[DFT (r2SCAN)] D019 Ti₃In(101̄1) (P6₃/mmc), top layer TiIn, then 2 Ti: outer atoms move out from slab middle (In) = 0.04 Å, outer atoms move out from slab middle (Ti) = -0.18 Å
[DFT (r2SCAN)] LaNi3 (R-3m), (0001) surface, ending in half a plane of Ni over La: outer atoms move out from slab middle (Ni) = -0.34 Å
[DFT (r2SCAN)] Rh2Al9 (P21/c), (010) surface, ending in Al over Al: outer atoms move out from slab middle (Al) = -0.84 Å
[DFT (r2SCAN)] rhombohedral Y₄RhIr₂(0001) (R3̄m), top layer Y, then Ir: outer atoms move out from slab middle (Y) = -0.05 Å
[DFT (r2SCAN)] hexagonal CaZnSi(101̄2) (P6₃/mmc), top layer ZnSi, then 2 Ca: outer atoms move out from slab middle (Zn) = -0.15 Å, outer atoms move out from slab middle (Si) = -0.12 Å
[DFT (r2SCAN)] ullmannite-type BiIrSe(110), top layer Bi, then BiIrSe: outer atoms move out from slab middle (Bi) = -0.17 Å
[r2SCAN+rVV10] zinc-blende GaSb(100), top layer a half layer of Ga, then Sb: outer atoms move out from slab middle (Ga) = -1.29 Å
[DFT (r2SCAN)] tetragonal RhPtIn₄(100) (P4/mmm), top layer a half layer of RhIn₂, then PtIn₂: outer atoms move out from slab middle (Rh) = -0.12 Å, outer atoms move out from slab middle (In) = -0.06 Å
[r2SCAN+U] inverse trirutile Cr₂WO₆(100) (P4₂/mnm), top layer 3 O, then Cr₂W: outer atoms move out from slab middle (O) = 0.07 Å
[r2SCAN+U] orthorhombic YWO₄(131) (Cmmm), top layer O, then YWO₂: outer atoms move out from slab middle (O) = 0.27 Å
[DFT (r2SCAN)] tetragonal La₁₀S₁₉(101) (P4₂/n), top layer a half layer of S, then LaS: outer atoms move out from slab middle (S) = -0.04 Å
[DFT (r2SCAN)] alpha-Ca(110), top layer a half layer of Ca, then Ca: outer atoms move out from slab middle (Ca) = -0.14 Å
[DFT (r2SCAN)] rhombohedral Li₃In₂(011̄2) (R3̄m), top layer a half layer of Li, then Li and In: outer atoms move out from slab middle (Li) = -0.37 Å
[DFT (r2SCAN)] orthorhombic Ru₂Ge₃(010) (Pbcn), top layer Ru, then RuGe₂: outer atoms move out from slab middle (Ru) = -0.15 Å
[DFT (r2SCAN)] orthorhombic Ta₃SiN(130) (Cmcm), top layer Si, then Ta: outer atoms move out from slab middle (Si) = 0.09 Å
[DFT (r2SCAN)] Y4Co4Ga (C2/m), (001) surface, ending in half a plane of Ga over Co: outer atoms move out from slab middle (Ga) = -0.21 Å
[DFT (r2SCAN)] monoclinic ordered AuIn₀.₅Ga₀.₅(100) (P2₁/m), top layer Ga, then In: outer atoms move out from slab middle (Ga) = -0.45 Å
[DFT (r2SCAN)] tetragonal RbNaO(101) (P4/nmm), top layer Rb, then Na: outer atoms move out from slab middle (Rb) = -0.08 Å
[DFT (r2SCAN)] monoclinic NaNd₂OsO₆(010) (P2₁/c), top layer O, then O and Nd: outer atoms move out from slab middle (O) = -0.25 Å
[DFT (r2SCAN)] ullmannite-type IrSbSe(110) (P2₁3), top layer Se, then Ir₂SbSe: outer atoms move out from slab middle (Se) = -0.17 Å
[DFT (r2SCAN)] orthorhombic TiSi(010) (Cmcm), top layer Ti, then Si: outer atoms move out from slab middle (Ti) = -0.20 Å
[DFT (r2SCAN)] orthorhombic MgCuP(001) (Pnma), top layer Mg, then P: outer atoms move out from slab middle (Mg) = -0.15 Å
[r2SCAN+rVV10] triclinic C₉H₁₁Cu₂N₁₅(001) (P1̄), top layer HN, then N: outer atoms move out from slab middle (H) = -0.07 Å, outer atoms move out from slab middle (N) = -0.28 Å
[DFT (r2SCAN)] cubic Laves phase LuFe₂(111), top layer a half layer of Fe, then Lu: outer atoms move out from slab middle (Fe) = -0.24 Å
[DFT (r2SCAN)] hexagonal Y2O2S (P-3m1), (10-10) surface, ending in half a plane of S over YO: outer atoms move out from slab middle (S) = 0.06 Å
[DFT (r2SCAN)] rhombohedral Mn₂Co₄GaSi(101̄1) (R3̄m), top layer a half layer of Ga, then Co: outer atoms move out from slab middle (Ga) = -0.07 Å
[DFT (r2SCAN)] tetragonal ZrGeO₄(110) (I4₁/amd), top layer 2 O, then ZrGe: outer atoms move out from slab middle (O) = 0.08 Å
[DFT (r2SCAN)] Mn3Al10 (P63/mmc), (10-10) surface, ending in 2 Al over 2 Al and Mn: outer atoms move out from slab middle (Al) = -0.04 Å
[r2SCAN+U] Sr2Co(BO3)2 (C2/m), (11-2) surface, ending in O over O and Sr: outer atoms move out from slab middle (O) = -0.42 Å
[DFT (r2SCAN)] monoclinic NaInGe₂O₆(110) (C2/c), top layer O, then InO: outer atoms move out from slab middle (O) = 0.13 Å
[r2SCAN+U] Ti2VO6 (P42/mnm), (110) surface, ending in 3 O over Ti4V2O6: outer atoms move out from slab middle (O) = -0.03 Å
[DFT (r2SCAN)] trigonal Ti₂C(101̄1) (R3̄m), top layer Ti, then C: outer atoms move out from slab middle (Ti) = -0.17 Å